Computed values

[r2SCAN meta-GGA] ZrGa (I41/amd): mean Bader charge (Zr) = 1.35 e, mean Bader charge (Ga) = -1.35 e
[r2SCAN meta-GGA] Sr₃Ir₄Ga₂ (C2/m, no. 12): mean Bader charge (Sr) = 1.35 e, mean Bader charge (Ir) = -1.13 e, mean Bader charge (Ga) = 0.23 e